(2×1)-reconstructed Si(100) surface with each dimer atom capped by one H, surface Si atom (bonded to 3 Si, and to Ru of the adsorbate; level with the adsorbate-free surface's top heavy atom) beside the adsorbed product of the step Si-H* + Ru(EtCp)(dmpd) → Si-Ru(EtCp)* + Hdmpd (dmpd = 2,4-dimethylpentadienyl), 0.85 nm⁻² coverage; PBEsol ΔSCF on r2SCAN+rVV10 geometries (remark: its lab check passed, but had no case like this; the product may have lower forms); core-level Si 2p3/2 binding energy (from the vacuum level of the adsorbate-free surface, calibrated to one measured line): 103.55 eV; core-level Si 2p3/2 binding-energy shift (relative to the substrate's own line): -0.44 eV